First-principles data

InAg2Ca (space group Fm-3m) / TM / calculated band gap 0.0 eV